Crystal  Method  Remark  Step attachment energy at the ascending step edge, relative to the terrace (negative if bound to the step) [eV]
single Pd atom adsorbed at the B step edge (triangular microfacet) of Zn(0001)  r2SCAN+rVV10  the adatom is metastable, as it's lower once it enters or rearranges the surface  -0.809
a single Au adatom at a close-packed step of Ta(110)  r2SCAN+rVV10  the program warned about an electronic state; the slab's magnetism may be an artefact  -0.322
single Pd adatom at a close-packed step on vicinal Au(100)  RPBE  -  -0.127
single chromium adatom at an A-type step, with its square microfacet, on Ni(111)  r2SCAN+rVV10  -  -0.755
single nickel adatom at an A-type step, with its square microfacet, on Ti(0001)  RPBE  -  -0.533
single Ni atom adsorbed at the B step edge (triangular microfacet) of Pt(111)  RPBE  -  -0.476
single In adatom at a close-packed step on vicinal Mo(110)  RPBE  -  -0.588
single Pd adatom at a close-packed step on vicinal Ir(100)  r2SCAN+rVV10  -  -0.272